The band of the antisymmetric Si-O stretch of O bonded to two Si (one mode per cell) at the reacting site before the step O-SiMe3* + SiH(NMe2)3 → O-SiH(NMe2)2* + SiMe3(NMe2) (earlier: SiMe3(NMe2) binds at O-H and loses NMe2 as HNMe2) on α-cristobalite SiO₂(101) surface with 4.9 single silanol groups per nm² (computational cell 1.6 nm² in area) was studied in rev-vdW-DF2, where its mean internuclear distance r of the bonds taking part in the stretch equals 1.640 Å.
Niobium replacing hafnium in baddeleyite-type HfO₂ (charge 0, spin 1/2, about C1 symmetry, nucleus: Hf with 7 O at 2.03 to 2.26 Å, 3.28 Å from the atom with the most spin) was studied in PBEsol on HSE06 geometries, where its site spin magnetisation (Voronoi-cell integration) equals 0.001 electrons.